reaction Ru(EtCp)2* → Ru(cyclo[C(CHCH3)CHCHCHCH])(EtCp)* + H* on Al-terminated RuAl(100) precovered with 2.5 CH3 per nm², cell cross-section 1.61 nm^2; harmonic transition-state theory on RPBE//rev-vdW-DF2 (remark: may be too fast, as any rise to the separated fragments isn't counted; the reactant is unbound in this method, so this means little); log10 of the forward rate constant in s⁻¹ at 200 °C -3.4; log10 of the forward rate constant in s⁻¹ at 300 °C -0.6; log10 of the forward rate constant in s⁻¹ at 400 °C 1.3
the reaction Rh(EtCp)(cod)* → Rh(cod)* + (EtCp)* on Rh(111) precovered with 10.2 H per nm², 1.57 nm² cell, cod: 1,5-cyclooctadiene; harmonic transition-state theory on rev-vdW-DF2 (remark: this method missed its lab check on clean surfaces' barriers; the path may rise further; only an estimate, as no saddle converged; may be too fast, as any rise to the separated fragments isn't counted); log10 of the forward rate constant in s⁻¹ at 200 °C 8.0; log10 of the forward rate constant in s⁻¹ at 300 °C 8.7; log10 of the forward rate constant in s⁻¹ at 400 °C 9.2
the reaction RuH2(PF3)4* → RuH(PF3)4* + H* on Ru(0001) precovered with 7.5 O per nm², 1.59 nm² cell; harmonic transition-state theory on r²SCAN+rVV10//rev-vdW-DF2 (remark: the same calculation in rev-vdW-DF2 missed its lab check on clean surfaces' barriers; an adsorbed state may be short-lived; it may split as it lands; may be too fast, as any rise to the separated fragments isn't counted); log10 of the forward rate constant in s⁻¹ at 200 °C 6.7; log10 of the forward rate constant in s⁻¹ at 300 °C 7.8; log10 of the forward rate constant in s⁻¹ at 400 °C 8.6
formation of cyclo[CH2CH2CHCHCH]* and H* from cyclo[CH2CH2CH2CHCH]* on the HfN(100) facet with Hf/N termination; harmonic transition-state theory on rev-vdW-DF2 (remark: this method missed its lab check on barriers); log10 of the forward rate constant in s⁻¹ at 200 °C 5.7; log10 of the forward rate constant in s⁻¹ at 300 °C 7.0; log10 of the forward rate constant in s⁻¹ at 400 °C 7.9; log10 of the reverse rate constant in s⁻¹ at 300 °C, per site at unit coverages 4.0; log10 of the fraction of gas-phase collisions with the surface that lead to reaction at 300 °C -0.9
SiH4* → SiH3* + H* on the Si-terminated NiSi2(111) surface with 1.7 PF3/nm² preadsorbed, cell cross-section 1.15 nm^2; harmonic transition-state theory on r²SCAN+rVV10//rev-vdW-DF2 (remark: the same calculation in rev-vdW-DF2 missed its lab check on clean surfaces' barriers); log10 of the forward rate constant in s⁻¹ at 200 °C 4.9; log10 of the forward rate constant in s⁻¹ at 300 °C 6.1; log10 of the forward rate constant in s⁻¹ at 400 °C 6.9; decadic logarithm of the reactive sticking coefficient at 300 °C in the absence of blocking by the layer -5.7
the reaction TaF5* → TaF4* + F* on Al-terminated Al3Ta(110) precovered with 17.9 Ta per nm², 1.4 nm² cell; harmonic transition-state theory on optB88-vdW//rev-vdW-DF2 (remark: the same calculation in rev-vdW-DF2 missed its lab check on clean surfaces' barriers; an adsorbed state may be short-lived; it may split as it lands; may be too fast, as any rise to the separated fragments isn't counted); log10 of the forward rate constant in s⁻¹ at 200 °C 11.1; log10 of the forward rate constant in s⁻¹ at 300 °C 11.3; log10 of the forward rate constant in s⁻¹ at 400 °C 11.5
decomposition of Al(C2H5)3* to Al(C2H5)2* + C2H5* on F-covered Al/Rh-terminated RhAl(110) at 9.9 F/nm², cell cross-section 1.01 nm^2; harmonic transition-state theory on optB88-vdW//rev-vdW-DF2 (remark: the same calculation in rev-vdW-DF2 missed its lab check on clean surfaces' barriers; the surface itself rearranges; the layer rearranges into a lower form than its reference; it may split as it lands; the layer has a lower arrangement that the search missed; counts from the reactant's rearranged layer; the top may be too high, as its layer is in a higher form than the reactant's; the search may have missed a lower arrangement of the layer; may include a further rebuilding of the surface; may be too fast, as any rise to the separated fragments isn't counted); log10 of the forward rate constant in s⁻¹ at 200 °C 11.5; log10 of the forward rate constant in s⁻¹ at 300 °C 11.7; log10 of the forward rate constant in s⁻¹ at 400 °C 11.8
the reaction SiHF* → SiF* + H* on Pt(111); harmonic transition-state theory on rev-vdW-DF2 (remark: this method missed its lab check on barriers; the saddle is mainly another motion than the bond's breaking); log10 of the forward rate constant in s⁻¹ at 200 °C 12.0; log10 of the forward rate constant in s⁻¹ at 300 °C 12.1; log10 of the forward rate constant in s⁻¹ at 400 °C 12.2; log10 of the reverse rate constant in s⁻¹ at 300 °C, per site at unit coverages 4.2
the reaction SiHCl3* → SiHCl2* + Cl* on Si-terminated C54-TiSi2(111) precovered with 10.3 Cl per nm², 1.36 nm² cell; harmonic transition-state theory on r²SCAN+rVV10//rev-vdW-DF2 (remark: the same calculation in rev-vdW-DF2 missed its lab check on clean surfaces' barriers; the surface itself rearranges; the layer rearranges into a lower form than its reference; the layer has a lower arrangement that the search missed; counts from the reactant's rearranged layer; the top may be too high, as its layer is in a higher form than the reactant's; may include a further rebuilding of the surface); log10 of the forward rate constant in s⁻¹ at 200 °C -15.7; log10 of the forward rate constant in s⁻¹ at 300 °C -11.0; log10 of the forward rate constant in s⁻¹ at 400 °C -7.7
reaction MoO2(acac)2* + O* → MoO2(CH3C(O)CHC(CH2)O)(acac)* + OH* on Mo(321), acac: acetylacetonate; harmonic transition-state theory on rev-vdW-DF2 (remark: this method missed its lab check on barriers; the barrier may be far too high, as the path may not begin at the reactant's lowest pose); log10 of the forward reaction rate per site in s⁻¹ at unit coverages and 200 °C -3.6; log10 of the forward reaction rate per site in s⁻¹ at unit coverages and 300 °C -1.0; log10 of the forward reaction rate per site in s⁻¹ at unit coverages and 400 °C 0.8; log10 of the reverse rate constant in s⁻¹ at 300 °C, per site at unit coverages -5.9
reaction cyclo[CCHCHCHCH]* → CHCHCHCHC* on Si-terminated hexagonal MoSi2(10-11); harmonic transition-state theory on RPBE//rev-vdW-DF2; log10 of the forward rate constant in s⁻¹ at 200 °C -0.7; log10 of the forward rate constant in s⁻¹ at 300 °C 1.7; log10 of the forward rate constant in s⁻¹ at 400 °C 3.4; 300 °C reverse rate constant, log10(k/s⁻¹) -0.3
reaction AlH(iPr-amd)* → Al(iPr-amd)* + H* on Al/Cu-terminated θ-CuAl2(101), iPr-amd: N,N'-diisopropylacetamidinate; harmonic transition-state theory on r²SCAN+rVV10//rev-vdW-DF2 (remark: the same calculation in rev-vdW-DF2 missed its lab check on barriers); log10 of the forward rate constant in s⁻¹ at 200 °C 11.0; log10 of the forward rate constant in s⁻¹ at 300 °C 11.4; log10 of the forward rate constant in s⁻¹ at 400 °C 11.6; log10 of the reverse rate constant in s⁻¹ at 300 °C, per site at unit coverages 10.3